Computed values

formula & symmetry & case & functional & remark & result \\
\hline
wurtzite AlN & P6₃mc & complex of a substitutional calcium impurity at the aluminum site and a substitutional scandium impurity at the aluminum site (CaAl–ScAl), charge +1, spin 1, about Cs symmetry, nucleus: Al with 4 N at 1.86 to 1.90 Å, 1.9 Å from the atom with the most spin, mean of 2 alike & r2SCAN on HSE06 geometries & - & ²⁷Al nuclear quadrupole coupling constant (NQCC) 5.90 MHz; N↑ − N↓ in the atom's Voronoi cell -0.005 electrons \\
α-Al₂O₃ & - & ruthenium interstitial (Ruᵢ), charge +3, spin 1/2, about C1 symmetry, nucleus: Al with 6 O at 1.85 to 1.99 Å, 3.37 Å from the atom with the most spin, the higher in isotropic coupling's size of 2 such & HSE & the sign means little, as η is near 1 & ²⁷Al nuclear quadrupole coupling constant (NQCC) 1.39 MHz; η_EFG 0.94 \\